First-principles data

According to r2SCAN+U, double perovskite La2NiTiO6 has an average spin moment per Ni atom including induced moments of 2 Bohr magnetons.

According to r²SCAN, Rb2NaHgF6 [#139] has an average spin moment per Hg atom including induced moments of 1 Bohr magnetons.

At the r2SCAN+U+rVV10 level, TlCaFeBr5 [#15] shows an average spin moment per Fe atom including induced moments of 4 Bohr magnetons.

At the r²SCAN level, CrCoNi2 [#119] shows an average spin moment per Cr atom including induced moments of 2.54 Bohr magnetons and an average spin moment per Co atom including induced moments of 1.93 Bohr magnetons.

According to r²SCAN, Zr6FeCo [#38] has an average spin moment per Fe atom including induced moments of 1.09 Bohr magnetons and an average spin moment per Co atom including induced moments of 0.57 Bohr magnetons.

According to r²SCAN, KMnSbSe3 [#11] has an average spin moment per Mn atom including induced moments of 4.8 Bohr magnetons.

At the r2SCAN+U level, Ba2Mn(HPO4)2(H2PO4)2 [#14] shows an average spin moment per Mn atom including induced moments of 5 Bohr magnetons.

According to r²SCAN, CaMnSi [#129] has an average spin moment per Mn atom including induced moments of 4.29 Bohr magnetons.

According to r²SCAN, K3MnH5 [#140] has an average spin moment per Mn atom including induced moments of 5 Bohr magnetons.

According to r²SCAN, La3OsO8 [#2] has an average spin moment per Os atom including induced moments of 1 Bohr magnetons.

According to r²SCAN, MnFeSi2 [P4/mmm] has an average spin moment per Mn atom including induced moments of 0.68 Bohr magnetons.

According to r2SCAN+U+rVV10, Pb3VBr8 [#166] has an average spin moment per V atom including induced moments of 3 Bohr magnetons.

At the r2SCAN+U level, MgNiCo3O8 [#166] shows an average spin moment per Ni atom including induced moments of 2 Bohr magnetons and an average spin moment per Co atom including induced moments of 1 Bohr magnetons.

According to r2SCAN+U, LiCdWF8 [#82] has an average spin moment per W atom including induced moments of 1 Bohr magnetons.

According to r²SCAN, silver chromium thiophosphate (AgCrP2S6) [#13] has an average spin moment per Cr atom including induced moments of 2.9 Bohr magnetons.

At the r²SCAN level, dicalcium manganate (Ca2MnO4) [#139] shows an average spin moment per Mn atom including induced moments of 2.94 Bohr magnetons.

At the r2SCAN+U level, NaCrTiO4 [Imma] shows an average spin moment per Cr atom including induced moments of 3 Bohr magnetons.

At the r²SCAN level, Rb3Ag2FeCl9 [#164] shows an average spin moment per Fe atom including induced moments of 3.99 Bohr magnetons.

According to r²SCAN, NiRuRhIr [#160] has an average spin moment per Ni atom including induced moments of 0.77 Bohr magnetons.

At the r2SCAN+U level, ZnCoMnF6 [#163] shows an average spin moment per Co atom including induced moments of 3 Bohr magnetons and an average spin moment per Mn atom including induced moments of 5 Bohr magnetons.

At the r2SCAN+U level, MnPaAsO6 [#163] shows an average spin moment per Mn atom including induced moments of 5 Bohr magnetons.

According to r²SCAN, Ta2Co3P [#194] has an average spin moment per Ta atom including induced moments of 0.18 Bohr magnetons and an average spin moment per Co atom including induced moments of 0.14 Bohr magnetons.

At the r²SCAN level, Sm3NiGaS7 [#173] shows an average spin moment per Ni atom including induced moments of 1.92 Bohr magnetons.

According to r²SCAN, CaYZnIn [#99] has an average spin moment per Y atom including induced moments of 0.20 Bohr magnetons.

At the r²SCAN level, Na2LiRhO4 [#10] shows an average spin moment per Rh atom including induced moments of 2 Bohr magnetons.

At the r2SCAN+U level, LiNiGeO4 [Imma] shows an average spin moment per Ni atom including induced moments of 1 Bohr magnetons.

According to r2SCAN+U, BaMgNiF6 [#163] has an average spin moment per Ni atom including induced moments of 2 Bohr magnetons.

According to r²SCAN, zircon-type gadolinium vanadate has an average spin moment per Gd atom including induced moments of 7 Bohr magnetons.

At the r2SCAN+U level, Ba2VO(PO4)2 [C2/c] shows an average spin moment per V atom including induced moments of 1 Bohr magnetons.

At the r2SCAN+rVV10 level, C12H12CoN4O4 [#15] shows an average spin moment per Co atom including induced moments of 3 Bohr magnetons.

At the r²SCAN level, Th6OsCl15 [#229] shows an average spin moment per Th atom including induced moments of 0.17 Bohr magnetons and an average spin moment per Os atom including induced moments of 0.03 Bohr magnetons.

According to r2SCAN+U, FeGa(BO3)2 [#148] has an average spin moment per Fe atom including induced moments of 5 Bohr magnetons.